{"formula": "SiHI2* dissociation to SiI2* + H* over Si-precovered, Si-terminated Mo3Si(110) (11.8 adatoms/nm²)", "case": "simulation cell of 1.35 nm² in the surface plane", "xc": "optB88-vdW//rev-vdW-DF2", "remark": "the same calculation in rev-vdW-DF2 missed its lab check on clean surfaces' barriers", "E_TS − E_IS, with the adsorbed reactant as initial state [eV]": 0.76, "ΔE_a,app (covered − clean), with gas-phase reference states [eV]": 0.95}